Computed values

Formula; Space group; Functional; Result
Ca₂Mg₃Au₉; C222, orthorhombic; DFT (r2SCAN); "electrons per atom (filled shells, Au 5d) 9.8; band centre from the Fermi level (filled shells, Au 5d) -4.62 eV"
C15H16O4S; P-1; r²SCAN+rVV10; bulk modulus 12 GPa
Mg(VO)₄(PO₄)₄; P1, triclinic; r²SCAN+U shifted to the HSE06 gap; "refractive index at 589 nm (at 12° from a) 2.01; refractive index at 589 nm (at 39° from c) 2.06; refractive index at 589 nm (at 20° from b) 2.15"
Na₂ZrI₆; R3̄, rhombohedral; r²SCAN+rVV10; "mean Bader basin volume (Na) 9.9 Å³; mean Bader basin volume (Zr) 14.3 Å³; mean Bader basin volume (I) 50.4 Å³"
SrLaCoMnO₆; Cm, monoclinic; r²SCAN+U; mean electron mass 9.50 electron masses
shandite Ni₃Pb₂S₂; -; DFT (r2SCAN); "reflectance (450 nm) 50 %; reflectance (550 nm) 50 %; reflectance (633 nm) 48 %; reflectance (650 nm) 47 %"
La4Ni2Pd5; P2/m; DFT (r2SCAN); "plasma frequency 2.74 eV; rms Fermi velocity 3.47 ×10⁵ m/s; resistivity times mean free path 24.3 ×10⁻¹⁶ Ω m²; lowest plasma frequency 2.64 eV; highest plasma frequency 2.87 eV; resistivity times mean free path along best axis 22.1 ×10⁻¹⁶ Ω m²"
Ca5Ag4Zn; P4/mmm; DFT (r2SCAN); "shear modulus 15.2 GPa; Young's modulus 40.3 GPa; Poisson ratio 0.33; density 4.65 g/cm³; hydrostatic bulk modulus 39.6 GPa; universal anisotropy index 0.33"